Calculated properties

We ran DFT (PBEsol) on Mg2SnSiN4 (#82) and found that its lowest zone-centre optic mode frequency (negative when imaginary) is 225.7 cm^-1, its one-third of the trace of the high-frequency dielectric tensor is 5.223, its directionally averaged long-wavelength refractive index is 2.285 and its optical birefringence (extraordinary minus ordinary) is 0.093.

When LaSbO4(010) (#60) (t_film = 19.4 Å) is calculated with DFT (PBE), the E_vac − E_CBM is 2.5 eV.

We ran DFT-LDA on Laves phase KBi2 (remark: doubtful: the k-mesh, or the interpolation on it, may be too coarse) and found that its density of states within about 0.4 eV of the Fermi energy is 0.267 states/eV per atom.

We ran DFT (PBEsol) on the neutral point defect V_{La} in La3Pt3Bi4 (#220) (calculated in a cell of 40 atoms) and found that its density of states within about 0.4 eV of the Fermi energy is 0.790 states/eV per atom.

We ran DFT (PBE) on a (001) film of CaO (about 14 Å thick, with Sr for the outermost Ca) and found that its E_vac − E_CBM is 0.5 eV.

We ran HSE06@PBE on MgZr2O5(001) (#63) (t_film = 10.4 Å) and found that its theoretical Eg (direct) is 5.435 eV.

When spherocobaltite (CoCO3) is calculated with DFT (PBEsol), the maximum atom-resolved spin moment is 2.503 μ_B.

When NiAs-type CrSb(10-10) (#194) (t_film = 13.9 Å) is calculated with r2SCAN meta-GGA, the density of states within about 0.2 eV of the Fermi energy is 0.415 states/eV per atom and the maximum atom-resolved spin moment is 3.329 μ_B.

We ran DFT (PBEsol) on the (001) surface of GeSiO4 (P21) (21.1 Å film) and found that its IP is 8.1 eV.

When Co2NiRuSi8 (#139) is calculated with GFN1-xTB (tight binding), the mean atomic volume is 15 Å^3/atom.

We ran PET-OMat-S (machine-learned potential) on La2Sb(100) (#139) (t_film = 7.0 Å) and found that its surface energy σ is 0.7 J/m^2.

We ran DFT (PBEsol) on NaLiNb2O6 (#146) and found that its length of lattice vector a is 5.335 angstrom and its length of lattice vector c is 13.80 angstrom.

When B1 ZrN(110) (t_film = 6.5 Å) is calculated with LDA (VWN) (remark: doubtful: it includes the strain energy of another functional's geometry), the surface energy σ is 3.1 J/m^2.

We ran PBE+D3(BJ) on an ultrathin sheet of Bi3SbSe3Te3 (#6) (1L nanosheet) (remark: doubtful) and found that its IP is 5.7 eV.

We ran PBE+D3 on NaGeN(11-20) (#186) (t_film = 4.7 Å) (remark: doubtful: it includes the strain energy of another functional's geometry) and found that its surface energy σ is 0.9 J/m^2.

When AlCu(11-20) (#166) (t_film = 9.6 Å) is calculated with EAM (force field), the surface energy σ is 1.4 J/m^2.

We ran SCAN on zinc-blende GaSb(110) (t_film = 8.6 Å) (remark: doubtful: it includes the strain energy of another functional's geometry) and found that its surface energy σ is 0.6 J/m^2.

We ran DFT (PBEsol) on EuCd2As2(0001) (#164) (t_film = 21.3 Å) and found that its avg. NN distance rNN is 2.747 angstrom, its vertical distance between the film's topmost and bottommost nuclei is 18.85 angstrom and its closest atom–atom distance is 2.610 angstrom.

When the (0001) surface of CaMg2Bi2 (P-3m1) (7.6 Å film) is calculated with WC (remark: doubtful: it includes the strain energy of another functional's geometry), the surface energy σ is 0.6 J/m^2.

We ran DFT-LDA on corundum-type In2O3(0001) (t_film = 9.8 Å) and found that its E_vac − E_CBM is 5.6 eV. In experiments on In2O3 (Ia-3), the electron affinity is 4.5 eV.

When a sheet of Ti2Se3S is calculated with DFT (PBEsol) (remark: doubtful: it includes the strain energy of another functional's geometry), the alloy formation energy referenced to the corresponding TiS2 and TiSe2 sheets is -4.674 meV atom⁻¹.

We ran PBE+D3(BJ) on As substituting for S (site 1 of 2) in ZrSnS2Se2 (P3m1) (12.5% As) and found that its length of lattice vector a is 3.719 angstrom, its length of lattice vector c is 11.79 angstrom, its mean dopant–neighbour distance over the 3 closest atoms is 2.687 angstrom and its lattice volume change on a per-atom basis is -0.574 %.

We ran DFT (PBEsol) on the neutral point defect V_{P} (next to 3 Al and 1 In) in InAl2P2As (#156) (calculated in a cell of 24 atoms) (remark: doubtful: the moment doesn't fit the electron count, so bands are partly filled on this k-mesh) and found that its M_tot per cell is 0.776 μ_B and its maximum atom-resolved spin moment is 0.040 μ_B.

When an ultrathin sheet of WSSe (#160) (3-layer stack) is calculated with DFT (PBEsol) (remark: doubtful), the IP is 5.7 eV.